First-principles data

formula	space group	functional	ρ_calc [g/cm^3]	formation energy with respect to competing phases [meV atom⁻¹]	cohesive energy of the solid [eV/atom]	D(EF) [per eV per atom]
GaCrMoTe4	P4/nmm	r²SCAN+rVV10	6.08	326	3.32	0.46